* Ca2TiSnO6 [P4/mmm], external pressure of 9 GPa: r2SCAN meta-GGA unit-cell parameter a 3.891 angstrom, unit-cell parameter c 7.755 angstrom, D_calc 4.847 g/cm3, mean nearest-neighbour distance 2.072 angstrom, distance from tin to the closest atom in its first coordination shell 1.946 angstrom, longest Sn bond length in the first coordination shell 2.002 angstrom
* ordered MgSe0.25Te0.75 [P3m1], (0001)-plane biaxial strain: +0.5%: GGA-PBE unit-cell parameter a 4.542 angstrom, unit-cell parameter c 14.62 angstrom, D_calc 3.555 g/cm3, mean nearest-neighbour distance 2.732 angstrom, distance from selenium to the closest atom in its first coordination shell 2.589 angstrom, longest Se bond length in the first coordination shell 2.700 angstrom
* Ag3CuIn8 [C222]: r2SCAN meta-GGA unit-cell parameter a 5.534 angstrom, lattice constant b 9.685 angstrom, unit-cell parameter c 9.709 angstrom, D_calc 8.333 g/cm3, mean nearest-neighbour distance 2.856 angstrom, distance from indium to the closest atom in its first coordination shell 2.865 angstrom
* Ti2Nb2VN5 [R3m], (0001)-plane biaxial strain: +1.5%: DFT-LDA unit-cell parameter a 3.022 angstrom, unit-cell parameter c 36.38 angstrom, D_calc 6.970 g/cm3, mean nearest-neighbour distance 2.106 angstrom, distance from vanadium to the closest atom in its first coordination shell 2.064 angstrom, longest V bond length in the first coordination shell 2.085 angstrom
* CsK2Fe2O4 [Cmcm]: PBE+U unit-cell parameter a 6.401 angstrom, lattice constant b 9.655 angstrom, unit-cell parameter c 11.29 angstrom
* Y3Sc2InN6 [Cm], (010)-plane biaxial strain: -2.25%: GGA-PBEsol unit-cell parameter a 16.75 angstrom, lattice constant b 3.377 angstrom, unit-cell parameter c 5.659 angstrom, D_calc 6.113 g/cm3, mean nearest-neighbour distance 2.269 angstrom, distance from indium to the closest atom in its first coordination shell 2.295 angstrom
* Si8C7Ge [Pm], [001] axis strained uniaxially by +0.75%: GGA-PBE unit-cell parameter a 7.643 angstrom, lattice constant b 3.146 angstrom, unit-cell parameter c 7.726 angstrom, D_calc 3.414 g/cm3, mean nearest-neighbour distance 1.926 angstrom, distance from carbon to the closest atom in its first coordination shell 1.872 angstrom
* In3Cu5O4 [Pm]: GGA-PBE unit-cell parameter a 5.063 angstrom, lattice constant b 6.828 angstrom, unit-cell parameter c 6.224 angstrom, D_calc 5.734 g/cm3, mean nearest-neighbour distance 1.954 angstrom, β (conventional cell) 102.2 deg
* BaHfNi4Al6 [P6/mmm]: GGA-PBEsol unit-cell parameter a 5.271 angstrom, unit-cell parameter c 7.932 angstrom, D_calc 6.199 g/cm3, mean nearest-neighbour distance 2.565 angstrom, distance from aluminum to the closest atom in its first coordination shell 2.449 angstrom, longest Al bond length in the first coordination shell 2.636 angstrom
* rock salt NbC [Fm-3m]: GGA-PBEsol unit-cell parameter a 4.448 angstrom, D_calc 7.918 g/cm3, mean nearest-neighbour distance 2.224 angstrom [measured: a = 4.461 Å (γ, fcc (rock-salt)), density = 7.79 g/cm³ (NaCl type, X-ray density)]
* ordered Hf0.5Zr0.5CuSi2 [P4mm], (001)-plane biaxial strain: +1%: GGA-PBE unit-cell parameter a 3.737 angstrom, unit-cell parameter c 8.952 angstrom, D_calc 6.763 g/cm3, mean nearest-neighbour distance 2.566 angstrom, distance from hafnium to the closest atom in its first coordination shell 2.761 angstrom, longest Hf bond length in the first coordination shell 3.000 angstrom
* GaAl2As3 [P3m1]: GGA-PBEsol unit-cell parameter a 4.014 angstrom, unit-cell parameter c 9.825 angstrom, D_calc 4.221 g/cm3, mean nearest-neighbour distance 2.456 angstrom
* WCo3PtNi3 [P-4m2]: r2SCAN meta-GGA unit-cell parameter a 3.651 angstrom, unit-cell parameter c 7.121 angstrom, D_calc 12.80 g/cm3, mean nearest-neighbour distance 2.537 angstrom, distance from tungsten to the closest atom in its first coordination shell 2.523 angstrom, longest W bond length in the first coordination shell 2.581 angstrom
* Sr2PrCr3O8 [P4/mmm]: PBE+U unit-cell parameter a 3.949 angstrom, unit-cell parameter c 11.80 angstrom
* ScBi2GaO6 [R3], -1% uniaxial strain along [0001]: GGA-PBEsol unit-cell parameter a 5.625 angstrom, unit-cell parameter c 13.88 angstrom, D_calc 8.235 g/cm3, mean nearest-neighbour distance 2.061 angstrom, distance from bismuth to the closest atom in its first coordination shell 2.315 angstrom, longest Bi bond length in the first coordination shell 2.478 angstrom
* GaHfTaO6 [P42nm], external pressure of 7.5 GPa: GGA-PBE unit-cell parameter a 4.694 angstrom, unit-cell parameter c 9.255 angstrom, D_calc 8.551 g/cm3, mean nearest-neighbour distance 1.995 angstrom, mean distance between the hafnium site and the 6 closest atoms 2.068 angstrom
* TiTaNb5N7 [I4mm]: GGA-PBE unit-cell parameter a 3.092 angstrom, unit-cell parameter c 31.17 angstrom, D_calc 8.821 g/cm3, mean nearest-neighbour distance 2.168 angstrom, distance from titanium to the closest atom in its first coordination shell 2.066 angstrom, longest Ti bond length in the first coordination shell 2.186 angstrom
* NbWS4 [P-3m1]: rev-vdW-DF2 unit-cell parameter a 3.244 angstrom, unit-cell parameter c 24.51 angstrom, D_calc 6.021 g/cm3, mean nearest-neighbour distance 2.445 angstrom
* SnPb2Si3Ge6 [P31m], -1.6% biaxial strain in the (0001) plane: r2SCAN meta-GGA unit-cell parameter a 7.076 angstrom, unit-cell parameter c 6.941 angstrom, D_calc 5.811 g/cm3, mean nearest-neighbour distance 2.499 angstrom, distance from lead to the closest atom in its first coordination shell 2.627 angstrom, longest Pb bond length in the first coordination shell 2.671 angstrom
* MgNi3O4 [R-3m]: GGA-PBEsol unit-cell parameter a 5.854 angstrom, unit-cell parameter c 7.145 angstrom, D_calc 6.211 g/cm3, mean nearest-neighbour distance 2.067 angstrom, distance from nickel to the closest atom in its first coordination shell 2.067 angstrom, longest Ni bond length in the first coordination shell 2.067 angstrom
* wurtzite ZnS [P63mc]: r2SCAN meta-GGA unit-cell parameter a 3.804 angstrom, unit-cell parameter c 6.244 angstrom, D_calc 4.135 g/cm3, mean nearest-neighbour distance 2.333 angstrom [measured: a = 3.82, c = 6.25 Å (wurtzite), density = 4.09 g/cm³ (wurtzite 2H, X-ray density)]
* RbCuAlN2 [P-4m2], +1.5% biaxial strain in the (001) plane: GGA-PBEsol unit-cell parameter a 3.696 angstrom, unit-cell parameter c 6.178 angstrom, D_calc 4.014 g/cm3, mean nearest-neighbour distance 2.181 angstrom, distance from copper to the closest atom in its first coordination shell 1.963 angstrom, longest Cu bond length in the first coordination shell 1.963 angstrom
* B2NP [P-3m1]: rVV10 unit-cell parameter a 2.637 angstrom, unit-cell parameter c 14.57 angstrom, D_calc 2.520 g/cm3, mean nearest-neighbour distance 1.665 angstrom, distance from nitrogen to the closest atom in its first coordination shell 1.523 angstrom, longest N bond length in the first coordination shell 1.523 angstrom
* Ba4VRe2O12 [R-3m]: PBE+U unit-cell parameter a 5.757 angstrom, unit-cell parameter c 28.09 angstrom